DFT results

Compound	Symmetry	Case	Method	Result
CoCrNiO₄	Imma	-	PBE+U	largest on-site spin moment 2.920 Bohr magnetons
Al4TeSe2S	P3m1	+1.6% uniaxial strain along [1-100]	SevenNet-l3i5+D3(BJ) (machine-learned potential)	energy difference ΔE with respect to the unstrained lattice 1.261 meV atom⁻¹; applied uniaxial stress (σ > 0 for tension) 0.968 GPa